rhombohedral Ti6CTe [R-3m]
functional: r2SCAN
400–700 nm absorption cross section per volume of a sphere in water in the small-particle limit: 14 μm²/μm³
700–1350 nm absorption cross section per volume of a sphere in water in the small-particle limit: 4.4 μm²/μm³

Cu3S2 [Cm]
functional: r2SCAN
400–700 nm absorption cross section per volume of a sphere in water in the small-particle limit: 7.2 μm²/μm³
700–1350 nm absorption cross section per volume of a sphere in water in the small-particle limit: 25 μm²/μm³

tetragonal Mg2InSn [P4/mmm]
functional: r2SCAN
400–700 nm absorption cross section per volume of a sphere in water in the small-particle limit: 7.6 μm²/μm³
700–1350 nm absorption cross section per volume of a sphere in water in the small-particle limit: 3.6 μm²/μm³

tetragonal La2ScTe2S2 [I4/mmm]
functional: r²SCAN+rVV10
400–700 nm absorption cross section per volume of a sphere in water in the small-particle limit: 5.4 μm²/μm³
700–1350 nm absorption cross section per volume of a sphere in water in the small-particle limit: 6.9 μm²/μm³

trigonal PtTi2Te6 [P-31m]
functional: r²SCAN+rVV10
400–700 nm absorption cross section per volume of a sphere in water in the small-particle limit: 11 μm²/μm³
700–1350 nm absorption cross section per volume of a sphere in water in the small-particle limit: 5.2 μm²/μm³

tetragonal Sc3FeCo2 [P4/mmm]
functional: r2SCAN
400–700 nm absorption cross section per volume of a sphere in water in the small-particle limit: 14 μm²/μm³
700–1350 nm absorption cross section per volume of a sphere in water in the small-particle limit: 7.7 μm²/μm³

orthorhombic Sc4C5 [Pbam]
functional: r2SCAN
400–700 nm absorption cross section per volume of a sphere in water in the small-particle limit: 19 μm²/μm³
700–1350 nm absorption cross section per volume of a sphere in water in the small-particle limit: 11 μm²/μm³

monoclinic PdGa5 [P2_1/m]
functional: r2SCAN
400–700 nm absorption cross section per volume of a sphere in water in the small-particle limit: 9.5 μm²/μm³
700–1350 nm absorption cross section per volume of a sphere in water in the small-particle limit: 3.3 μm²/μm³